Simulation summary

We ran HSE06 on r²SCAN geometries on an O atom (bonded to 4 Zn; 3.08 Å from the defect) at an O vacancy with one H 2.2 Å away (charge -1; as H on metal; the missing O was bonded to 1 In and 3 Zn; the metals nearest to the vacant site are Zn at 1.6 Å, In at 1.9 Å, Zn at 2.1 Å, Zn at 2.2 Å and Zn at 3.2 Å) in non-crystalline In-Zn oxide of metal composition In:Zn = 1:3 (remark: such values missed their lab check; a learned potential made the glass; the structure isn't a minimum in HSE06; it may ionize in a larger cell; metals trap two of the electrons, and in HSE06 such forms are almost never as stable as charge +1) and found that its ¹⁷O NMR quadrupolar coupling parameter C_Q is 3.26 MHz. We ran r2SCAN meta-GGA on an O atom (bonded to 4 Zn at 1.90 to 2.14 Å) in a-InGaZnO (In:Ga:Zn = 2:1:3) (pristine, quenched model 5) (remark: such values missed their lab check; a learned potential made the glass) and found that its ¹⁷O NMR quadrupolar coupling parameter C_Q is -2.76 MHz and its EFG asymmetry parameter η is 0.54.